First-principles data

Tm₂Pd₂In (P4/mbm) by PBEsol → density of states within about 0.2 eV of the Fermi energy 3.788 states/eV per atom, spin polarization near the Fermi level -86.49 %, largest local spin magnetic moment μ_spin 1.375 μB
Sc₆Ir₅Pt (Cmmm), (010) facet, 13.3 Å thick layer by HISS → density of states within about 0.2 eV of the Fermi energy 0.494 states/eV per atom
Rh₄Pd, film with its surfaces parallel to the (001) planes, ~14 Å thick ({110} of the parent cubic lattice), outermost Rh replaced by Pt by HSE06 → density of states within about 0.2 eV of the Fermi energy 0.999 states/eV per atom
Y₅S₆ (C2/m), (010) facet, 5.8 Å thick layer by LDA (remark: doubtful: the average over energy may be far from the value at the Fermi level itself, and can even change the other way) → density of states within about 0.2 eV of the Fermi energy 0.466 states/eV per atom
Ti₃GeC (Cmcm), (110) facet, 12.1 Å thick layer by PBEsol → density of states within about 0.2 eV of the Fermi energy 0.806 states/eV per atom
IrGaAl4 (I41/amd), (010) surface, 8.4 Å film by OFR2 → density of states within about 0.2 eV of the Fermi energy 0.401 states/eV per atom
Hf₅Fe₄Cu (P4/mmm) by PBEsol → density of states within about 0.2 eV of the Fermi energy 0.497 states/eV per atom, Hill shear modulus 76.97 GPa, Young's modulus (Voigt–Reuss–Hill average) 201.5 GPa, elastic modulus C11 323.3 GPa, elastic modulus C12 101.7 GPa, elastic modulus C13 109.8 GPa
Mg₃WN₃ (Cmcm), (001) facet, 11.1 Å thick layer by HSE06 → density of states within about 0.2 eV of the Fermi energy 0.149 states/eV per atom